Ca₂RhPt₃ in #166 (+2.25% [11̄00]/[0001] shear strain) was studied in DFT (PBEsol) (remark: without LO-TO splitting), where its top optical phonon equals 246 cm-1.
CdHfZn in #107 was studied in r²SCAN+rVV10, where its resistivity times mean free path, ρλ (in the basal plane) equals 9.404 10⁻¹⁶ Ω m² and its resistivity times mean free path, ρλ (along c) equals 24.92 10⁻¹⁶ Ω m².
Within r2SCAN meta-GGA, TaCoGe in F-43m is found to have a static permittivity of 27.5.
Within vdW-DF, Hf₂ZrTiS₈ in #6 (remark: doubtful: the cell and its end members may not have kept one structure) is found to have an energy of mixing from HfZrS4 and HfTiS4 in the P2/m structure of 6.061 meV/atom.
Within MN15-L, KCuSe in P-6m2 is found to have a calculated band gap of 0.49 eV.
Within v2-sregTM, Fr5CuO2Po in P4/mmm (remark: doubtful: the gap is so narrow that the bands may be crossed or inverted) is found to have a calculated band gap of 0.06 eV.
Ca₂ZnO₃ in #36 was studied in PET-OMat-S (machine-learned potential), where its lowest optical phonon at the zone centre (negative if imaginary) equals 127.4 cm⁻¹, its mean lattice thermal conductivity at 300 K equals 9.853 W/(m K) and its mean lattice thermal conductivity at 300 K with a single isotope of each element equals 10.01 W/(m K).
VZr2Se2S4 in C2/m was studied in HSE12s (remark: doubtful), where its calculated band gap equals 0.29 eV.